With optB88-vdW, we obtain for Ge₃O₄ [P2₁/c] (+1.5% uniaxial deformation along [001]) a lowest optical phonon frequency at Γ (imaginary shown as negative) of 99.06 1/cm.